crystal  symmetry  case  experimental value  functional  remark  result
trigonal Ge₂InSbTe₅  P3m1  -  -  GGA-PBE  -  near-Fermi-level density of states (DOS, window half-width ≈ 0.4 eV) 0.330 states/eV per atom
rhombohedral Ga₄C₃  R-3m  -  -  GGA-PBEsol  doubtful: the gap is so narrow that the bands may be inverted  m_e* 0.21 m_0
monoclinic ordered Hf₀.₅Zr₀.₅Se₂  P2₁/m  two-dimensional crystal, thickness of 2 layers  -  HSE06@PBE  doubtful: the step to a band edge, which was taken from another method's bands, may not hold here  ionisation energy 5.88 eV
BaSrH3NSe6  P-62c  -  -  LAK  doubtful: it includes the strain energy of another functional's geometry  alloy formation enthalpy from the P-62m parent compounds Ba₂H₃NSe₆ and Sr₂H₃NSe₆ 6.251 meV/atom
MgCuAl4O8  F-43m  neutral O vacancy (next to 3 Al and 1 Cu), 28-atom cell  -  GGA-PBEsol  -  maximum atom-resolved spin moment 0.000 Bohr magnetons
monoclinic HfTi₂VO₈  P2  -  -  GGA-PBEsol  -  magnetic moment 0.08 μB per atom
BiSbSeTe2  P2/m  sheet, 1 layer  -  r²SCAN  doubtful: it includes the strain energy of another functional's geometry  E_f -0.25 eV atom⁻¹
orthorhombic RuCu₂Al₆  Cmmm  Pb_Al (next to 2 Cu and 2 Ru), 4.17% Pb substitution  -  GGA-PBE  -  near-Fermi-level density of states (DOS, window half-width ≈ 0.4 eV) 0.441 states/eV per atom
monoclinic ScNbP₂Br₂  Pm  two-dimensional crystal, thickness of 3 layers  -  PBE+D3(BJ)  -  cleaving energy 0.44 J m-2
tetragonal HfZrCN(1 1 0) surface  P4/mmm  film 9.2 angstroms in thickness  -  GGA-PBEsol  doubtful: it includes the strain energy of another functional's geometry  surface energy γ 1.69 J m-2
rhombohedral yttrium orthoaluminate (YAlO₃)  R-3c  Zn_Al, substitution level 1/8  -  GGA-PBE  -  ΔE_sub 6.39 eV
fcc cobalt(1 1 1) surface  -  film 12.0 angstroms in thickness  Co (fcc, Fm-3m): work function 5 eV  GGA-PBEsol  -  vacuum work function 5.21 eV
InGa5Te5Se  Cm  -  -  PBE+D3(BJ)  -  directional harmonic mean hole mass ⟨1/m_h*⟩⁻¹ 0.335 m_0
dhcp aluminum  -  V_Al⁰ (site 1 of 2), supercell size: 36 atoms  -  r²SCAN  -  near-Fermi-level density of states (DOS, window half-width ≈ 0.4 eV) 0.389 states/eV per atom
trigonal Ti₄S₄TeSe₃  P3m1  -  -  PBE+D3(BJ)  -  near-Fermi-level density of states (DOS, window half-width ≈ 0.4 eV) 0.329 states/eV per atom; alloy formation enthalpy from the P3m1 parent compounds TiSSe and TiSTe 0.869 meV/atom
tetragonal ZrCuSi₂(1 0 0) surface  P4/nmm  film 5.5 angstroms in thickness  -  GGA-PBEsol  -  surface energy γ 2.14 J m-2
trigonal TaNbC  P3m1  -  -  GGA-PBE  -  unit-cell edge length a 3.129 Å; cell parameter along the c axis 4.975 Å
hexagonal ordered TaAs₀.₅P₀.₅(11-20) surface  P-6m2  film 5.0 angstroms in thickness  -  r2SCAN+SOC  doubtful: it includes the strain energy of another functional's geometry  surface energy γ 2.15 J m-2
trigonal Ta₂NbC₃(10-10) surface  P-3m1  film 10.9 angstroms in thickness  -  GGA-PBEsol  -  vacuum work function 4.25 eV
tetragonal nonacobalt octasulfide (Co₉S₈)  I4/mmm  Ni_Co (6-fold site), substitution level 1/18  -  GGA-PBEsol  -  near-Fermi-level density of states (DOS, window half-width ≈ 0.4 eV) 0.435 states/eV per atom
auricupride (AuCu₃)  -  (1 1 1) surface plane, film 8.6 angstroms in thickness  -  r²SCAN  -  vacuum work function 4.87 eV
monoclinic BaCa₅  C2/m  -  -  GGA-PBE  -  lowest zone-centre optic mode frequency (negative when imaginary) 52.97 1/cm
AuAgIn  R3m  (11-20) surface, 4.7 Å film  -  MACE-MPA-0 (machine-learned potential)  -  surface energy γ 0.53 J m-2
tetragonal dimanganese arsenide  P4/nmm  Bi_As, substitution level 1/8  -  GGA-PBE  -  ΔE_sub 2.14 eV
rock-salt MgS  Fm-3m  (001) surface, 13.1 Å film  -  r²SCAN  -  ionisation energy 5.78 eV
L12 MnNi3  Pm-3m  -  band gap 0 eV (ordered fcc, metallic, no gap)  GGA-PBE  -  computed bandgap 0.00 eV
trigonal MoNbAs₂(10-10) surface  P-3m1  film 5.8 angstroms in thickness  -  RPBE  -  vacuum work function 4.52 eV
orthorhombic Cs₂SnGeBr₃Cl₃  Pmmm  -  -  PET-OMat-S (machine-learned potential)  -  modulus of rigidity (Hill average) 10.51 GPa; Young's modulus (Voigt–Reuss–Hill average) 27.28 GPa; largest normal-mode wavenumber at the simulation cell's Brillouin-zone center 220.3 1/cm
hexagonal Li₅Mg(10-10) surface  P-62m  film 4.6 angstroms in thickness  -  SevenNet-0 (machine-learned potential)  -  surface energy γ 0.40 J m-2
ZrOSe  P4/nmm  (100) surface, 3.6 Å film  -  r²SCAN  -  surface energy γ 0.40 J m-2
C38-type manganese aluminum germanide(0 0 1) surface  -  film 5.8 angstroms in thickness  -  MACE-MPA-0 (machine-learned potential)  -  surface energy γ 1.40 J m-2
ZnSiN2  P3m1  -  -  GGA-PBEsol  doubtful  static relative permittivity 10.6